formula & space group & system & method & remark & reduction in lattice thermal conductivity at 300 K [%] & increase in inverse thermal conductivity at 300 K [m K/kW] \\
\hline
Si & - & cobalt substitutional, charge +1, no free-carrier scattering, 1e20 defects/cm³ & PBEsol (partly with r2SCAN force constants) + T-matrix and Boltzmann transport & the same calculation in r2SCAN missed its lab check on dopants that give free carriers; from a small supercell, whose images affect the defect strongly; sensitive to a small gap between the defect's levels & 44 & 5.9 \\
AlSb & F-43m & vacancy on Sb's site, charge +3, no free-carrier scattering, 1e20 defects/cm³ & PBEsol (partly with r2SCAN force constants) + T-matrix and Boltzmann transport & the same calculation in r2SCAN missed its lab check on dopants that give free carriers; the defect's scattering is probably a little low; a lower structure may have been missed; this charge state may not be the stable one & 74 & 68 \\
monoclinic HfO$_2$ & - & iron substitutional on hafnium, charge -1, 5 unpaired electrons, no free-carrier scattering, 1e20 defects/cm³, averaged over directions & r2SCAN + T-matrix and Boltzmann transport & this method missed its lab check on dopants that give free carriers; the defect's scattering is probably a little low; leaves out scattering by the defect's spin or reorientation; the host's anharmonic force constants fit less well than usual & 11 & 9.8 \\
InN & - & magnesium substitutional on indium, charge -1, no free-carrier scattering, 1e20 defects/cm³, averaged over directions & PBEsol (partly with r2SCAN force constants) + T-matrix and Boltzmann transport & the same calculation in r2SCAN missed its lab check on dopants that give free carriers; the defect's scattering is probably a little low; the host's gap nearly or wholly closes in this functional & 42 & 6.5 \\
BN & F-43m & Mg on B's site, charge +1, 2 unpaired electrons, no free-carrier scattering, 1e20 defects/cm³ & PBEsol (partly with r2SCAN force constants) + T-matrix and Boltzmann transport & the same calculation in r2SCAN missed its lab check on dopants that give free carriers; the defect's scattering is probably a little low; leaves out scattering by the defect's spin or reorientation; rough, as its spin state depends on the k-points & 57 & 1.6 \\
GaN & - & manganese substitutional on gallium, charge -1, 5 unpaired electrons, no free-carrier scattering, 1e20 defects/cm³, averaged over directions & HSE06 (partly with r2SCAN force constants) + T-matrix and Boltzmann transport & the same calculation in r2SCAN missed its lab check on dopants that give free carriers; the defect's scattering is probably a little low; leaves out scattering by the defect's spin or reorientation & 25 & 1.4 \\
3C-SiC & F$\bar{4}$3m, No. 216 & cobalt substitutional on carbon, charge +1, Co relaxed off the site, like an interstitial beside a vacancy, no free-carrier scattering, 1e20 defects/cm³ & HSE06 (partly with r2SCAN force constants) + T-matrix and Boltzmann transport & the same calculation in r2SCAN missed its lab check on dopants that give free carriers; the defect's scattering is probably a little low; may not be converged in the phonon mesh; from a small supercell, whose images affect the defect strongly; rough, as a distortion around the defect is nearly unstable & 71 & 4.5 \\
InAs & - & carbon substitutional on arsenic, charge -1, no free-carrier scattering, 1e20 defects/cm³ & HSE06 (partly with r2SCAN force constants) + T-matrix and Boltzmann transport & the same calculation in r2SCAN missed its lab check on dopants that give free carriers; the defect's scattering is probably a little low & 25 & 12 \\
tetragonal rutile SnO$_2$ & - & titanium substitutional on tin, neutral, 1e20 defects/cm³, averaged over directions & r2SCAN + T-matrix and Boltzmann transport & this method missed its lab check & 10 & 2.4 \\
zinc-blende Ge$_{0.5}$Si$_{0.5}$ & - & germanium monovacancy (V_Ge), ordered model, charge +2, no free-carrier scattering, 1e20 defects/cm³ & r2SCAN + T-matrix and Boltzmann transport & this method missed its lab check on dopants that give free carriers; the real, disordered material conducts heat much less well; a lower structure may have been missed; this charge state may not be the stable one; rough, as an atom is too loosely held to be harmonic; sensitive to a small gap between the defect's levels & 82 & 35 \\
cubic BAs & F-43m & interstitial N, charge -1, no free-carrier scattering, 1e20 defects/cm³ & HSE06 (partly with r2SCAN force constants) + T-matrix and Boltzmann transport & the same calculation in r2SCAN missed its lab check on dopants that give free carriers; from a small supercell, whose images affect the defect strongly; rough, as an atom is too loosely held to be harmonic; rough, as it relaxed to another structure than r2SCAN's; that move may be an artifact of one k-point; rough, as its distortion may be an artifact of one k-point & 87 & 4.2 \\
C & Fd-3m & Mn on C's site, charge -1, no free-carrier scattering, 1e20 defects/cm³ & r2SCAN + T-matrix and Boltzmann transport & this method missed its lab check on dopants that give free carriers & 74 & 1.2 \\
Ge & - & silicon substitutional, neutral, 1e20 defects/cm³ & PBEsol (partly with r2SCAN force constants) + T-matrix and Boltzmann transport & the same calculation in r2SCAN missed its lab check; the host's gap nearly or wholly closes in this functional & 9.7 & 2.2 \\
α-Al2O3 & R-3c & Br on O's site, charge +1, no free-carrier scattering, 1e20 defects/cm³, averaged over directions & HSE06 (partly with r2SCAN force constants) + T-matrix and Boltzmann transport & the same calculation in r2SCAN missed its lab check on dopants that give free carriers; the defect's scattering is probably a little low & 27 & 9.7 \\
monoclinic Ga$_2$O$_3$ & - & magnesium substitutional on gallium, octahedral Ga site, charge -1, no free-carrier scattering, 1e20 defects/cm³, averaged over directions & HSE06 (partly with r2SCAN force constants) + T-matrix and Boltzmann transport & the same calculation in r2SCAN missed its lab check on dopants that give free carriers; the defect's scattering is probably a little low; probably a little high, from the phonon mesh & 3.9 & 2.5 \\
AlN & - & zinc substitutional on aluminum, charge -1, no free-carrier scattering, 1e20 defects/cm³, averaged over directions & PBEsol (partly with r2SCAN force constants) + T-matrix and Boltzmann transport & the same calculation in r2SCAN missed its lab check on dopants that give free carriers; the defect's scattering is probably a little low & 52 & 3.4 \\